First-principles data

Crystal; System; Method; Remark; Result
SiO2 on Si3N4; "N vacancy (charge +1; 6.2 Å into the amorphous Si3N4 from the interface; nearest its centre are Si at 1.6 Å, Si at 1.7 Å and N at 2.4 Å) in a stack"; PBEsol on HSE06 geometries; "atoms' shifts narrowly missed their lab check; one small model of the interface"; "N 1s ΔBE due to the defect (initial state, single atom, r = 2.8 Å from the defect centre) 0.44 eV; Si 2p ΔBE due to the defect (initial state, single atom, r = 3.0 Å from the defect centre) 0.36 eV; mean initial-state N 1s core-level shift (CLS) in binding energy due to the defect for 2 atoms at 3.1 Å from its centre (lower in value of 2 inequivalent sets there) 0.41 eV; initial-state N 1s core-level shift (CLS) in binding energy due to the defect for a single atom at 3.1 Å from its centre (higher in value of 2 inequivalent sites there) 0.52 eV; N 1s ΔBE due to the defect (initial state, single atom, r = 3.2 Å from the defect centre) 0.12 eV; Si 2p ΔBE due to the defect (initial state, single atom, r = 3.2 Å from the defect centre) 0.49 eV"
Al2O3-covered Al0.25Ga0.75N(0001); "N dangling bond (backed by three Ga) with S in place of the N (charge 0; 0.5 Å into the Al0.25Ga0.75N from the interface at the N face (000-1) of Al0.25Ga0.75N; nearest its centre are S at 0.0 Å, Ga at 2.3 Å and Ga at 2.3 Å) in a stack"; PBEsol on HSE06 geometries; "atoms' shifts narrowly missed their lab check; one small model of the interface; the glass has partly ordered"; defect-induced N 1s core-level binding energy shift (initial-state approximation, mean of 2 atoms at 3.5 Å from the defect centre) 0.12 eV
orthorhombic Hf0.5Zr0.5O2 capacitor with TiN(111) electrodes; "F on O's site (1.1 Å outside the electrode's outer plane that the polarization points towards; nearest its centre are F at 0.0 Å, Zr at 2.2 Å and Ti at 2.2 Å) in a stack"; PBEsol on r2SCAN geometries; "atoms' shifts narrowly missed their lab check; one small model of the interface; includes a wider rearrangement of the stack; atoms move off their sites; the stack's own moments are left out"; "defect-induced initial-state N 1s binding-energy shift for one atom 2.8 Å from the defect center (lower-valued of 2 site types at that distance) -0.11 eV; initial-state N 1s core-level shift (CLS) in binding energy due to the defect for a single atom at 2.8 Å from its centre (higher in value of 2 inequivalent sites there) -0.04 eV; O 1s ΔBE due to the defect (initial state, single atom, r = 2.9 Å from the defect centre) 0.02 eV; N 1s ΔBE due to the defect (initial state, single atom, r = 3.0 Å from the defect centre) -0.48 eV; defect-induced initial-state O 1s binding-energy shift for one atom 3.0 Å from the defect center (lower-valued of 2 site types at that distance) 0.05 eV; initial-state O 1s core-level shift (CLS) in binding energy due to the defect for a single atom at 3.0 Å from its centre (higher in value of 2 inequivalent sites there) 0.23 eV"
Al2O3 on GaN(0001); "interstitial H (charge -1; 0.1 Å into the amorphous Al2O3 from the interface at the Ga face (0001) of GaN; nearest its centre are H at 0.0 Å, Ga at 1.8 Å and Ga at 2.0 Å) in a stack"; PBEsol on HSE06 geometries; "atoms' shifts narrowly missed their lab check; one small model of the interface; the glass has partly ordered"; "initial-state N 1s core-level shift (CLS) in binding energy due to the defect for a single atom at 2.5 Å from its centre (higher in value of 2 inequivalent sites there) -0.73 eV; O 1s ΔBE due to the defect (initial state, single atom, r = 2.5 Å from the defect centre) -0.51 eV; N 1s ΔBE due to the defect (initial state, single atom, r = 2.6 Å from the defect centre) -0.58 eV; O 1s ΔBE due to the defect (initial state, single atom, r = 3.1 Å from the defect centre) -0.28 eV; defect-induced initial-state Al 2p binding-energy shift for one atom 3.3 Å from the defect center (lower-valued of 2 site types at that distance) -0.46 eV; initial-state Al 2p core-level shift (CLS) in binding energy due to the defect for a single atom at 3.3 Å from its centre (higher in value of 2 inequivalent sites there) -0.32 eV"